| Compound | Symmetry | Method | Volume [A^3/atom] |
|---|---|---|---|
| MnNiH | P4/mmm | r²SCAN | 8.8 |
| CsCuCoS2 | I-4m2 | r²SCAN+rVV10 | 21.4 |